Relaxed structures from a DFT study of interstitial Ta in HfZrO4 (P-1)

They can include metastable forms and reference structures, such as a clean host or a free molecule. Learned potentials proposed many of the starting structures, and made any amorphous part.

A periodic cell (Hf12O48TaZr12, charge -1), relaxed in r2SCAN with forces of up to 0.61 eV/Å left:
73
Lattice="-6.0065 5.1987 -5.2178 -6.0416 -5.2094 -5.2139 -3.3502 0.0228 10.493" pbc="T T T"
O -8.538 -0.871 -7.013
Zr -10.266 0.199 -6.717
Hf -7.393 2.829 -6.364
Hf -7.368 -2.385 -6.295
O -9.172 1.806 -6.078
O -10.909 -1.278 -5.301
O -6.532 1.378 -5.246
O -6.313 -3.992 -5.098
O -11.41 1.264 -5.064
O -8.062 -1.729 -4.408
O -8.162 3.513 -4.418
Hf -4.816 2.354 -4.164
Hf -9.787 -2.779 -4.103
Hf -9.834 2.386 -4.124
Zr -6.789 -0.138 -3.766
Zr -12.045 -0.243 -3.66
O -8.635 0.916 -3.429
O -5.03 -1.21 -2.965
O -10.435 -1.359 -2.699
O -5.387 3.864 -2.685
O -5.85 -3.764 -2.469
O -10.942 1.364 -2.474
O -5.82 1.383 -2.452
O -12.753 -0.92 -1.751
O -7.518 -0.875 -1.817
O -2.456 -0.767 -1.765
O -7.66 4.33 -1.763
Zr -9.317 0.214 -1.538
Zr -4.201 0.262 -1.483
Zr -14.498 0.182 -1.442
Hf -6.46 2.84 -1.052
Hf -6.497 -2.4 -1.016
O -8.143 1.719 -0.794
O -3.032 1.766 -0.762
O -8.154 -3.465 -0.749
O -10.025 -1.284 -0.118
O -4.925 -1.25 -0.124
O -10.479 1.237 0.065
O -5.341 1.296 0.166
O -12.414 -1.751 0.807
O -7.196 3.466 0.829
O -7.208 -1.717 0.878
Hf -8.968 2.411 1.076
Hf -8.908 -2.807 1.153
Zr -11.224 -0.242 1.472
Zr -0.943 -0.235 1.531
Zr -6.031 -0.163 1.558
O -7.759 -4.349 1.84
O -13 0.712 1.815
O -7.772 0.91 1.795
O -2.649 0.905 1.855
O -9.672 -1.349 2.462
O -4.502 -1.327 2.535
O -10.262 1.429 2.619
O -9.415 3.792 2.598
O -9.98 -3.795 2.823
O -4.982 1.353 2.785
O -6.878 -0.894 3.579
Zr -8.715 0.253 3.552
Zr -3.38 0.233 3.76
Hf -5.561 -2.394 4.196
Hf -5.563 2.795 4.21
O -7.275 -3.508 4.472
O -7.276 1.605 4.541
O -9.09 -1.357 5.083
O -3.908 -1.312 5.126
O -9.156 3.938 5.188
O -4.35 1.349 5.39
Ta -7.328 -0.239 5.685
O -6.202 -1.983 6.213
Hf -8.066 -2.947 6.355
Zr -4.964 -0.161 6.837
O -6.694 1.089 7.159

A periodic cell (Hf12O48TaZr12, atomic moments summing to 0.8 μB), relaxed in r2SCAN with forces of up to 0.38 eV/Å left:
73
Lattice="-6.0065 5.1987 -5.2178 -6.0416 -5.2094 -5.2139 -3.3502 0.0228 10.493" pbc="T T T"
O -8.53 -0.867 -7.012
Zr -10.266 0.202 -6.715
Hf -7.397 2.827 -6.356
Hf -7.372 -2.389 -6.29
O -9.163 1.804 -6.077
O -10.912 -1.282 -5.302
O -6.498 1.372 -5.254
O -6.3 -3.982 -5.098
O -11.408 1.261 -5.065
O -8.058 -1.732 -4.411
O -8.155 3.508 -4.419
Hf -9.79 -2.779 -4.1
Hf -9.826 2.379 -4.125
Hf -4.816 2.396 -4.146
Zr -6.792 -0.147 -3.765
Zr -12.049 -0.245 -3.667
O -8.629 0.906 -3.43
O -5.022 -1.188 -2.969
O -10.438 -1.363 -2.697
O -5.386 3.881 -2.685
O -5.847 -3.75 -2.47
O -10.938 1.343 -2.479
O -5.818 1.39 -2.46
O -12.765 -0.935 -1.765
O -7.507 -0.877 -1.814
O -2.468 -0.768 -1.759
O -7.664 4.331 -1.767
Zr -9.307 0.2 -1.543
Zr -4.219 0.264 -1.47
Zr -14.484 0.184 -1.44
Hf -6.461 2.84 -1.057
Hf -6.501 -2.408 -1.001
O -8.152 1.724 -0.799
O -3.034 1.762 -0.76
O -8.171 -3.467 -0.745
O -10.029 -1.298 -0.117
O -4.929 -1.252 -0.124
O -10.481 1.233 0.062
O -5.348 1.296 0.168
O -12.419 -1.731 0.795
O -7.209 3.47 0.818
O -7.212 -1.726 0.897
Hf -8.922 -2.818 1.148
Hf -8.96 2.405 1.064
Zr -11.226 -0.24 1.478
Zr -0.944 -0.228 1.524
Zr -6.021 -0.17 1.559
O -7.762 -4.348 1.839
O -12.992 0.728 1.818
O -7.768 0.909 1.798
O -2.646 0.904 1.852
O -9.658 -1.35 2.467
O -4.501 -1.343 2.527
O -10.235 1.431 2.618
O -9.446 3.803 2.582
O -9.994 -3.815 2.82
O -4.971 1.346 2.789
Zr -8.721 0.253 3.54
O -6.83 -0.864 3.614
Zr -3.366 0.23 3.752
Hf -5.554 -2.437 4.169
Hf -5.558 2.805 4.198
O -7.273 -3.51 4.469
O -7.282 1.595 4.564
O -9.075 -1.353 5.085
O -3.969 -1.299 5.127
O -9.155 3.942 5.179
O -4.395 1.316 5.387
Ta -7.294 -0.21 5.688
O -6.21 -1.975 6.189
Hf -8.064 -2.933 6.365
Zr -4.968 -0.169 6.878
O -6.705 1.116 7.166

A periodic cell (Hf12O48TaZr12, charge +5), relaxed in r2SCAN with forces of up to 0.30 eV/Å left:
73
Lattice="-6.0065 5.1987 -5.2178 -6.0416 -5.2094 -5.2139 -3.3502 0.0228 10.493" pbc="T T T"
O -8.525 -0.871 -7.021
Zr -10.266 0.212 -6.653
Hf -7.442 -2.423 -6.3
Hf -7.418 2.849 -6.261
O -9.053 1.708 -5.957
O -10.91 -1.297 -5.289
O -6.286 -3.957 -5.07
O -6.091 1.116 -5.073
O -11.402 1.259 -5.038
O -8.075 -1.777 -4.42
O -8.123 3.453 -4.379
Hf -4.796 -2.987 -4.075
Hf -9.858 -2.808 -4.099
Hf -9.851 2.373 -4.089
Hf -4.796 2.567 -4.061
Zr -7.054 -0.214 -3.665
Zr -12.043 -0.256 -3.646
O -8.678 0.877 -3.366
O -5.103 -1.087 -3.119
O -10.44 -1.389 -2.673
O -5.366 3.952 -2.67
O -5.752 1.424 -2.472
O -5.849 -3.718 -2.428
O -10.949 1.319 -2.448
O -7.518 -0.882 -1.757
O -2.474 -0.86 -1.797
O -7.672 4.328 -1.757
O -12.758 -0.956 -1.718
Zr -9.366 0.18 -1.45
Zr -4.27 0.221 -1.466
Zr -14.403 0.2 -1.396
Hf -6.464 2.836 -1.053
Hf -6.551 -2.46 -0.916
O -8.174 1.729 -0.794
O -3.061 1.72 -0.817
O -8.232 -3.483 -0.705
O -10.068 -1.325 -0.088
O -4.925 -1.291 -0.136
O -10.515 1.26 0.118
O -5.365 1.261 0.151
O -12.421 -1.786 0.831
O -7.198 3.467 0.827
O -7.226 -1.741 0.969
Hf -8.914 2.445 1.024
Hf -8.932 -2.836 1.149
Zr -11.303 -0.244 1.46
Zr -5.982 -0.182 1.534
Zr -0.998 -0.202 1.564
O -7.764 0.9 1.785
O -7.779 -4.356 1.892
O -12.95 0.853 1.883
O -2.671 0.897 1.853
O -9.68 -1.344 2.448
O -4.531 -1.363 2.545
O -9.437 3.825 2.617
O -10.225 1.462 2.667
O -10.021 -3.835 2.836
O -4.979 1.328 2.766
Zr -8.819 0.255 3.308
O -6.81 -0.804 3.732
Zr -3.377 0.206 3.752
Hf -5.529 -2.471 4.15
Hf -5.537 2.767 4.172
O -7.24 -3.493 4.564
O -7.256 1.494 4.576
O -9.039 -1.286 5.01
O -4.007 -1.299 5.184
O -9.152 3.902 5.209
O -4.48 1.235 5.416
Ta -7.452 -0.213 5.591
O -6.299 -1.642 6.105
Zr -4.799 -0.185 6.955
O -6.775 0.897 7.025

A periodic cell (Hf24O96TaZr24, charge -1), relaxed in r2SCAN:
145
Lattice="4.2063 -10.4216 -5.2528 -4.2767 -10.3946 5.2606 -6.9153 -0.0147 -10.4522" pbc="T T T"
Zr -3.638 -10.701 -14.186
O -2.519 -9.017 -12.971
O -4.379 -11.362 -12.28
O -4.211 -6.115 -12.323
Zr -0.93 -10.238 -11.99
Hf -3.18 -12.846 -11.515
Hf -3.202 -7.641 -11.516
O -4.874 -14.032 -11.177
O -4.885 -8.701 -11.236
O -6.698 -17.003 -10.65
O -6.76 -11.664 -10.579
O -1.61 -11.705 -10.59
O -6.697 -6.492 -10.564
O -6.687 -1.338 -10.573
O -2.076 -9.163 -10.358
Ta -4.927 -15.899 -10.039
O -3.978 -12.136 -9.696
O -3.923 -6.96 -9.643
Hf -5.662 -18.602 -9.376
Hf -5.762 -13.251 -9.399
Hf -0.51 -8.046 -9.413
Hf -5.61 -2.843 -9.366
Hf -5.663 -8.02 -9.338
Zr -7.751 -15.763 -9.012
Zr -2.763 -10.665 -8.963
Zr -2.712 -5.434 -8.953
Zr -2.547 -15.81 -8.894
Zr -7.88 -10.631 -8.93
Zr -7.859 -5.403 -8.915
O -4.474 -9.529 -8.659
O 0.675 -9.548 -8.713
O -4.457 -4.359 -8.654
O -4.293 -14.563 -8.572
O -5.994 -16.836 -8.206
O -1.147 -11.741 -7.993
O -1.132 -6.574 -8.008
O -6.318 -11.748 -7.937
O -6.312 -6.547 -7.921
O -6.261 -1.385 -7.941
O -1.628 -9.056 -7.751
O -6.773 -14.242 -7.7
O -1.547 -14.206 -7.728
O -6.771 -9.034 -7.709
O -6.781 -3.872 -7.703
O 1.687 -11.296 -7.066
O -3.377 -16.438 -6.981
O -8.615 -11.318 -7.014
O -3.462 -11.302 -7.045
O -3.417 -6.084 -7.029
O -8.686 -6.097 -6.898
Zr -5.185 -10.194 -6.751
Zr -0.046 -10.187 -6.793
Zr -5.138 -15.374 -6.728
Zr -5.161 -4.983 -6.717
Hf -2.291 -18.021 -6.345
Hf -7.411 -12.798 -6.3
Hf -2.272 -12.792 -6.344
Hf -7.374 -7.593 -6.255
Hf -2.258 -7.602 -6.33
O -4.037 -19.082 -6.071
O 1.153 -8.676 -6.078
O -9.115 -13.906 -5.996
O -3.978 -13.858 -6.014
O -9.101 -8.722 -6.01
O -3.957 -8.696 -6.048
O -3.915 -3.466 -6.048
O -5.881 -16.91 -5.387
O -0.735 -16.892 -5.358
O -0.715 -11.683 -5.384
O -0.67 -6.485 -5.374
O -5.837 -11.706 -5.33
O -5.705 -6.527 -5.332
O -1.192 -14.344 -5.184
O -6.299 -14.347 -5.104
O -6.287 -9.168 -5.121
O -1.144 -9.127 -5.133
O -6.159 -3.865 -5.099
O -1.152 -3.933 -5.117
O 2.08 -12.135 -4.482
O -3.07 -17.384 -4.443
O -8.147 -12.195 -4.386
O -3.013 -12.149 -4.418
O -2.972 -6.974 -4.419
O -2.959 -1.737 -4.425
O -8.014 -7.21 -4.253
Hf 0.335 -13.191 -4.213
Hf 0.448 -8.004 -4.172
Hf -4.746 -13.215 -4.134
Hf -4.73 -8.024 -4.141
Hf -4.662 -2.795 -4.129
Zr -1.91 -15.834 -3.79
Zr -6.953 -10.656 -3.691
Zr -1.842 -10.596 -3.731
Zr -1.795 -5.442 -3.724
O -3.639 -14.777 -3.475
O 1.532 -14.686 -3.491
O -3.529 -4.363 -3.455
O -8.752 -9.697 -3.423
O -3.575 -9.537 -3.443
O 1.593 -9.519 -3.434
O -0.354 -16.99 -2.808
O -0.242 -11.717 -2.769
O -0.92 -14.147 -2.658
O -5.369 -11.767 -2.715
O -5.219 -6.647 -2.654
O -0.184 -6.561 -2.749
O -0.777 -19.469 -2.515
O -5.897 -14.252 -2.49
O -5.905 -9.084 -2.501
O -0.728 -9.031 -2.504
O -0.69 -3.861 -2.502
O -2.575 -16.457 -1.817
O -2.565 -11.199 -1.816
O -2.479 -6.051 -1.779
Zr 0.592 -15.37 -1.73
O -7.671 -11.283 -1.749
Zr 0.923 -4.995 -1.569
Zr -4.306 -15.38 -1.518
Zr -4.295 -10.164 -1.516
Zr 0.83 -10.19 -1.531
Zr -4.243 -4.995 -1.511
Hf -1.42 -17.994 -1.101
Hf -6.492 -12.796 -1.065
Hf -1.426 -12.748 -1.148
Hf -1.351 -7.58 -1.083
Hf -1.342 -2.399 -1.11
O -3.192 -13.792 -0.867
O -3.088 -8.636 -0.804
O -3.069 -3.445 -0.828
O -4.945 -11.649 -0.099
O -0.565 -14.219 -0.033
O -0.346 -19.621 0.094
O -5.414 -9.105 0.118
O -0.294 -9.107 0.124
O -0.263 -3.942 0.115
O -2.114 -17.338 0.775
O -2.179 -12.08 0.779
O -2.123 -6.918 0.837
Hf -3.841 -13.215 1.089
Hf -3.845 -8.009 1.084
Zr -6.061 -10.608 1.535
O -2.656 -14.681 1.808
O -2.682 -9.509 1.813
O -4.496 -11.76 2.513
Zr -3.414 -10.195 3.716

A periodic cell (Hf24O96TaZr24, atomic moments summing to 0.8 μB), relaxed in r2SCAN with forces of up to 0.18 eV/Å left:
145
Lattice="4.2063 -10.4216 -5.2528 -4.2767 -10.3946 5.2606 -6.9153 -0.0147 -10.4522" pbc="T T T"
Zr -3.643 -10.699 -14.183
O -2.518 -9.013 -12.967
O -4.386 -11.367 -12.278
O -4.203 -6.115 -12.32
Zr -0.929 -10.238 -11.987
Hf -3.177 -12.824 -11.514
Hf -3.206 -7.648 -11.505
O -4.876 -14.042 -11.153
O -4.888 -8.707 -11.231
O -6.687 -16.999 -10.64
O -6.763 -11.67 -10.571
O -1.615 -11.715 -10.585
O -6.696 -6.495 -10.559
O -6.688 -1.338 -10.567
O -2.076 -9.171 -10.353
Ta -4.907 -15.859 -10.042
O -3.988 -12.122 -9.697
O -3.924 -6.966 -9.637
Hf -5.665 -18.597 -9.369
Hf -5.761 -13.22 -9.379
Hf -0.514 -8.054 -9.402
Hf -5.609 -2.843 -9.359
Hf -5.659 -8.029 -9.336
Zr -7.752 -15.776 -9.005
Zr -2.759 -10.664 -8.952
Zr -7.888 -10.631 -8.925
Zr -7.843 -5.407 -8.911
Zr -2.713 -5.439 -8.948
Zr -2.55 -15.825 -8.845
O 0.668 -9.558 -8.705
O -4.306 -14.548 -8.564
O -4.471 -9.534 -8.648
O -4.456 -4.364 -8.65
O -5.986 -16.822 -8.205
O -1.153 -11.765 -7.983
O -1.133 -6.581 -7.996
O -6.318 -11.747 -7.931
O -6.312 -6.563 -7.919
O -6.265 -1.383 -7.935
O -6.772 -14.238 -7.701
O -1.562 -14.239 -7.719
O -6.773 -9.05 -7.706
O -1.631 -9.067 -7.741
O -6.773 -3.871 -7.691
O 1.688 -11.3 -7.057
O -3.391 -16.449 -6.973
O -8.617 -11.318 -7.009
O -3.462 -11.31 -7.036
O -3.422 -6.088 -7.021
O -8.641 -6.073 -6.852
Zr -0.045 -10.197 -6.782
Zr -5.158 -15.375 -6.71
Zr -5.181 -10.205 -6.744
Zr -5.15 -4.986 -6.716
Hf -2.294 -18.032 -6.328
Hf -7.418 -12.799 -6.291
Hf -2.274 -12.803 -6.329
Hf -7.371 -7.635 -6.27
Hf -2.257 -7.608 -6.325
O -4.037 -19.087 -6.059
O 1.151 -8.678 -6.073
O -9.118 -13.907 -5.99
O -3.982 -13.869 -6.005
O -9.106 -8.719 -6.013
O -3.966 -8.692 -6.039
O -3.932 -3.471 -6.037
O -5.882 -16.914 -5.379
O -0.738 -16.896 -5.352
O -0.717 -11.688 -5.373
O -0.673 -6.491 -5.364
O -5.841 -11.708 -5.322
O -5.763 -6.514 -5.325
O -1.189 -14.347 -5.169
O -6.306 -14.349 -5.097
O -6.291 -9.166 -5.118
O -1.148 -9.128 -5.127
O -6.206 -3.895 -5.091
O -1.154 -3.938 -5.11
O 2.083 -12.14 -4.474
O -3.071 -17.392 -4.429
O -8.149 -12.192 -4.38
O -3.017 -12.152 -4.411
O -2.984 -6.971 -4.416
O -2.971 -1.748 -4.417
O -8.029 -7.197 -4.269
Hf 0.34 -13.188 -4.202
Hf 0.447 -8.009 -4.163
Hf -4.751 -13.217 -4.126
Hf -4.727 -8.031 -4.14
Hf -4.674 -2.81 -4.127
Zr -1.919 -15.838 -3.783
Zr -6.954 -10.656 -3.682
Zr -1.845 -10.599 -3.727
Zr -1.796 -5.443 -3.716
O -3.638 -14.776 -3.463
O 1.536 -14.694 -3.473
O -8.748 -9.687 -3.417
O -3.578 -9.536 -3.433
O 1.588 -9.524 -3.43
O -3.532 -4.364 -3.442
O -0.336 -16.976 -2.797
O -0.253 -11.722 -2.758
O -5.372 -11.769 -2.705
O -5.243 -6.635 -2.658
O -0.187 -6.565 -2.743
O -0.898 -14.161 -2.639
O -0.78 -19.466 -2.514
O -5.899 -14.257 -2.48
O -5.897 -9.081 -2.491
O -0.732 -9.035 -2.499
O -0.688 -3.866 -2.495
O -2.57 -16.461 -1.809
O -2.568 -11.202 -1.808
O -2.481 -6.06 -1.771
Zr 0.593 -15.372 -1.724
O -7.674 -11.286 -1.742
Zr 0.925 -5.001 -1.562
Zr -4.308 -15.387 -1.51
Zr -4.296 -10.171 -1.504
Zr 0.825 -10.193 -1.529
Zr -4.227 -4.995 -1.491
Hf -1.423 -18.002 -1.092
Hf -6.497 -12.8 -1.057
Hf -1.438 -12.751 -1.137
Hf -1.348 -7.587 -1.074
Hf -1.34 -2.403 -1.102
O -3.188 -13.802 -0.855
O -3.09 -8.637 -0.795
O -3.066 -3.449 -0.814
O -4.952 -11.659 -0.09
O -0.531 -14.225 -0.033
O -0.344 -19.617 0.099
O -5.418 -9.114 0.123
O -0.295 -9.113 0.127
O -0.262 -3.946 0.127
O -2.109 -17.344 0.782
O -2.177 -12.092 0.788
O -2.118 -6.921 0.857
Hf -3.844 -13.222 1.101
Hf -3.848 -8.009 1.088
Zr -6.069 -10.617 1.541
O -2.652 -14.692 1.81
O -2.688 -9.514 1.816
O -4.498 -11.764 2.521
Zr -3.42 -10.198 3.721

A periodic cell (Hf12O48TaZr12, charge -1), relaxed in r2SCAN with forces of up to 0.15 eV/Å left:
73
Lattice="-6.0065 5.1987 -5.2178 -6.0416 -5.2094 -5.2139 -3.3502 0.0228 10.493" pbc="T T T"
O -8.566 -0.91 -6.981
Zr -10.272 0.226 -6.73
Hf -7.35 2.81 -6.318
Hf -7.389 -2.4 -6.249
O -9.047 1.726 -6.018
O -10.933 -1.279 -5.331
O -6.308 -3.943 -5.092
O -11.336 1.273 -5.117
O -6.21 1.305 -5.127
O -8.13 -1.725 -4.367
O -8.083 3.464 -4.42
Hf -9.798 2.356 -4.115
Hf -9.918 -2.749 -4.041
Zr -6.905 -0.233 -3.677
Zr -11.942 -0.276 -3.622
O -8.614 0.89 -3.396
O -5.317 -1.371 -2.717
O -5.341 3.844 -2.743
O -5.872 -3.849 -2.489
O -10.194 -1.317 -2.524
O -10.955 1.338 -2.49
O -5.829 1.373 -2.446
O -12.767 -1.047 -1.792
O -2.577 -0.874 -1.783
O -7.615 4.368 -1.79
O -7.544 -0.811 -1.7
Zr -14.516 0.182 -1.491
Zr -4.248 0.221 -1.491
Zr -9.34 0.236 -1.436
Hf -6.504 2.845 -1.08
Hf -6.472 -2.411 -1.049
O -8.195 -3.455 -0.759
Hf -11.374 -2.372 -0.818
O -8.249 1.849 -0.811
O -3.135 1.739 -0.746
O -4.882 -1.232 -0.092
O -9.874 -1.225 0.088
O -10.639 1.238 0.104
O -5.602 1.413 0.35
O -7.413 3.597 0.773
O -7.125 -1.913 0.888
O -12.343 -1.724 0.901
Hf -9.132 2.415 1.086
Hf -8.872 -2.851 1.225
Zr -0.935 -0.196 1.514
Zr -6.016 -0.344 1.582
Zr -11.131 -0.204 1.624
O -7.943 0.628 1.593
O -2.679 0.877 1.813
O -7.752 -4.39 1.883
O -12.927 0.868 1.851
Ta -6.754 2.296 2.257
O -4.39 -1.424 2.546
O -9.728 3.901 2.523
O -9.59 -1.395 2.632
O -10.095 -3.857 2.832
O -10.223 1.335 2.761
O -4.942 1.306 2.845
O -6.785 -0.911 3.454
Zr -3.342 0.22 3.74
Zr -8.495 0.272 3.676
Hf -5.613 -2.424 4.145
O -7.096 1.7 4.405
O -7.341 -3.5 4.451
O -4.121 -1.255 5.112
O -9.097 3.925 5.14
O -9.166 -1.25 5.187
O -4.387 1.279 5.47
O -6.366 -1.757 6.068
Hf -8.077 -2.815 6.358
Hf -8.042 2.439 6.355
Zr -5.208 -0.208 6.771
O -6.908 0.911 7.068

A periodic cell (Hf12O48TaZr12, atomic moments summing to 0.8 μB), relaxed in r2SCAN with forces of up to 0.27 eV/Å left:
73
Lattice="-6.0065 5.1987 -5.2178 -6.0416 -5.2094 -5.2139 -3.3502 0.0228 10.493" pbc="T T T"
O -8.558 -0.917 -7.014
Zr -10.28 0.188 -6.744
Hf -7.383 -2.429 -6.33
O -8.939 1.72 -6.124
Hf -7.117 2.829 -6.085
O -10.938 -1.275 -5.292
O -6.385 -3.967 -5.146
O -11.331 1.3 -5.103
O -6.178 1.273 -5.021
O -8.131 -1.763 -4.407
O -8.079 3.48 -4.372
Hf -4.881 -2.794 -4.214
Hf -9.841 -2.827 -4.112
Hf -9.825 2.431 -4.119
Zr -12.039 -0.219 -3.658
Zr -6.961 -0.224 -3.702
O -8.671 0.896 -3.436
O -10.445 -1.358 -2.704
O -5.44 -1.334 -2.731
O -5.319 3.803 -2.629
O -5.902 -3.87 -2.483
O -5.829 1.334 -2.436
O -10.943 1.388 -2.433
O -2.502 -1.049 -1.872
O -7.681 -0.864 -1.778
O -7.639 4.315 -1.754
O -12.679 -0.802 -1.691
Zr -9.365 0.228 -1.499
Zr -4.247 0.211 -1.528
Zr -14.458 0.247 -1.427
Hf -6.471 -2.375 -1.079
Hf -6.488 2.808 -1.017
O -8.155 -3.46 -0.78
O -3.059 1.697 -0.798
O -8.271 1.752 -0.734
O -4.868 -1.28 -0.124
O -10.007 -1.202 -0.08
O -5.387 1.284 0.137
O -10.739 1.446 0.368
O -7.199 -1.717 0.812
O -12.258 -1.878 0.895
O -7.216 3.498 0.858
Hf -8.911 -2.812 1.121
Hf -9.005 2.475 1.186
Zr -6.059 -0.179 1.529
Zr -11.142 -0.318 1.585
Zr -0.862 -0.203 1.588
O -13.039 0.656 1.668
O -7.735 -4.29 1.842
O -7.804 0.9 1.831
O -2.627 0.881 1.817
Ta -11.881 2.371 2.262
O -4.455 -1.335 2.489
O -9.529 -1.4 2.56
O -4.945 1.371 2.742
O -9.312 3.91 2.71
O -10.066 -3.843 2.752
O -10.085 1.315 2.852
O -6.74 -0.823 3.435
Zr -8.464 0.235 3.746
Zr -3.342 0.254 3.722
Hf -5.604 -2.331 4.141
Hf -5.552 2.817 4.179
O -7.349 -3.346 4.43
O -7.282 1.772 4.469
O -9.228 -1.247 5.132
O -4.004 -1.24 5.114
O -4.409 1.318 5.329
O -8.979 3.999 5.317
O -6.512 -1.546 5.99
Hf -7.953 2.38 6.444
Zr -5.017 -0.207 6.802
O -6.821 0.865 7.124

A periodic cell (Hf12O48TaZr12, atomic moments summing to 0.8 μB), relaxed in r2SCAN with forces of up to 0.50 eV/Å left:
73
Lattice="-6.0065 5.1987 -5.2178 -6.0416 -5.2094 -5.2139 -3.3502 0.0228 10.493" pbc="T T T"
O -8.613 -0.958 -7.097
Zr -10.384 0.195 -6.926
Hf -7.401 -2.388 -6.342
Hf -7.372 2.801 -6.323
O -8.968 1.547 -5.89
O -10.965 -1.384 -5.422
O -6.315 -3.912 -5.146
O -11.284 1.226 -5.114
O -6.223 1.324 -5.123
Ta -9.533 -0.108 -4.477
O -8.181 3.61 -4.544
O -8.159 -1.772 -4.353
Hf -9.855 2.563 -4.11
Zr -12.159 -0.212 -3.674
Zr -6.888 -0.13 -3.668
O -8.44 1.268 -3.237
O -10.443 -1.369 -2.826
O -5.404 3.856 -2.824
O -5.319 -1.356 -2.721
O -5.946 -3.8 -2.56
O -11 1.431 -2.459
O -5.773 1.379 -2.478
O -2.579 -0.965 -1.882
O -12.794 -0.857 -1.765
O -7.652 -0.842 -1.783
O -7.684 4.293 -1.832
Zr -4.253 0.204 -1.538
Zr -9.396 0.288 -1.527
Hf -6.516 -2.359 -1.107
Hf -6.522 2.806 -1.097
O -8.2 -3.472 -0.785
O -3.034 1.674 -0.782
O -8.184 1.715 -0.704
O -10.059 -1.256 -0.119
O -4.949 -1.281 -0.119
O -5.42 1.221 0.106
O -10.546 1.316 0.136
O -12.383 -1.689 0.801
O -7.257 -1.736 0.803
O -7.26 3.474 0.794
Hf -8.995 -2.783 1.095
Hf -3.869 2.251 1.073
Hf -8.974 2.404 1.112
Zr -11.178 -0.191 1.523
Zr -6.119 -0.208 1.531
Zr -0.94 -0.195 1.458
O -7.841 -4.267 1.83
O -7.799 0.91 1.844
O -2.667 0.857 1.827
O -12.885 0.979 1.799
O -9.611 -1.325 2.509
O -4.512 -1.273 2.537
O -9.588 3.876 2.515
O -4.976 1.368 2.741
O -10.14 -3.819 2.756
O -10.104 1.366 2.756
O -6.827 -0.872 3.429
Zr -8.544 -4.945 3.733
Zr -3.373 0.234 3.734
Zr -8.516 0.252 3.747
Hf -5.59 2.84 4.144
Hf -5.63 -2.352 4.158
O -7.349 -3.435 4.433
O -7.275 1.753 4.439
O -4.04 -1.259 5.129
O -9.2 -1.244 5.124
O -9.157 3.955 5.102
O -4.501 1.309 5.345
O -6.4 -1.662 6.011
Hf -8.106 -2.749 6.309
Hf -8.03 2.422 6.324
Zr -5.167 -0.207 6.749
O -6.862 0.928 7.057

A periodic cell (Hf12O48TaZr12, net moment 1 μB), relaxed in HSE06 with forces of up to 0.27 eV/Å left:
73
Lattice="-6.0065 5.1987 -5.2178 -6.0416 -5.2094 -5.2139 -3.3502 0.0228 10.493" pbc="T T T"
O -8.545 -0.872 -7.024
Zr -10.265 0.2 -6.718
Hf -7.399 2.829 -6.358
Hf -7.373 -2.386 -6.291
O -9.169 1.793 -6.074
O -10.915 -1.273 -5.304
O -6.508 1.365 -5.255
O -6.3 -3.991 -5.095
O -11.406 1.254 -5.061
O -8.054 -1.718 -4.418
O -8.152 3.519 -4.426
Hf -4.819 2.385 -4.151
Hf -9.787 -2.78 -4.1
Hf -9.824 2.378 -4.122
Zr -6.788 -0.139 -3.769
Zr -12.049 -0.242 -3.662
O -8.615 0.91 -3.414
O -5.036 -1.177 -2.976
O -10.449 -1.353 -2.696
O -5.396 3.888 -2.687
O -5.837 -3.768 -2.465
O -10.929 1.336 -2.474
O -5.815 1.382 -2.458
O -12.78 -0.94 -1.777
O -7.523 -0.878 -1.83
O -2.484 -0.769 -1.776
O -7.68 4.324 -1.782
Zr -9.307 0.201 -1.546
Zr -4.22 0.265 -1.484
Zr -14.48 0.184 -1.441
Hf -6.464 2.842 -1.056
Hf -6.497 -2.402 -1.008
O -8.157 1.712 -0.789
O -3.037 1.751 -0.761
O -8.169 -3.477 -0.74
O -10.029 -1.292 -0.118
O -4.929 -1.239 -0.13
O -10.482 1.226 0.069
O -5.343 1.286 0.17
O -12.412 -1.727 0.793
O -7.208 3.484 0.816
O -7.205 -1.71 0.892
Hf -8.915 -2.817 1.149
Hf -8.96 2.402 1.068
Zr -11.226 -0.243 1.483
Zr -0.947 -0.23 1.526
Zr -6.021 -0.166 1.565
O -12.974 0.735 1.832
O -7.755 0.91 1.818
O -7.744 -4.342 1.855
O -2.631 0.906 1.865
O -9.662 -1.339 2.467
O -4.513 -1.335 2.527
O -10.221 1.418 2.62
O -9.458 3.817 2.582
O -9.985 -3.825 2.818
O -4.954 1.336 2.788
Zr -8.717 0.252 3.546
O -6.837 -0.85 3.623
Zr -3.362 0.229 3.751
Hf -5.556 -2.431 4.176
Hf -5.558 2.804 4.197
O -7.279 -3.52 4.472
O -7.287 1.576 4.566
O -9.071 -1.337 5.082
O -3.971 -1.288 5.125
O -9.157 3.949 5.174
O -4.39 1.305 5.392
Ta -7.306 -0.218 5.683
O -6.209 -1.96 6.196
Hf -8.064 -2.934 6.366
Zr -4.967 -0.167 6.882
O -6.707 1.091 7.146
